Computed values

With HSE06, we obtain for Hf vacancy (V_Hf) in an unsupported 1T-HfSe₂ monolayer (remark: one charge is never the lowest in HSE06 (negative U); such values missed their lab check) a (0/-1) level relative to the valence band maximum of 1.16 eV, a (0/-1) level's depth below the conduction band minimum of 0.20 eV, an ε(0/-1) vs. vacuum of -4.97 eV, a (-1/-2) level relative to the valence band maximum of 0.88 eV, a (-1/-2) level's depth below the conduction band minimum of 0.49 eV and an ε(-1/-2) vs. vacuum of -5.26 eV.